When the vacancy-W pair (V_O–W_Hf) in monoclinic hafnium(IV) oxide (P2_1/c, #14) (at the O site with 4 Hf neighbors (average distance 2.20 Å), spin moment 2 μB in the +2 charge state and 1 μB in the +1 charge state, with the +2 charge state in a metastable structure) is calculated with HISS (remark: such values missed their lab check), the photon energy of vertical emission on electron capture at charge +2, if radiative is 1.61 eV and the vertical photoionization energy for electron emission from charge state +1 is 3.97 eV. We ran HISS on the N-C pair (N_i–C_Si) in diamond cubic elemental silicon (Fd-3m, #227) (spin magnetic moments of 0 and 1 μB in charge states +1 and 0, respectively) (remark: such values missed their lab check) and found that its photon energy of vertical emission on electron capture at charge +1, if radiative is 0.61 eV, its vertical photoionization energy for electron emission from charge state 0 is 1.09 eV, its classical (Franck-Condon) emission energy for radiative hole capture at charge 0 is 0.34 eV and its vertical valence-band-to-defect transition energy, initial charge +1 is 0.82 eV.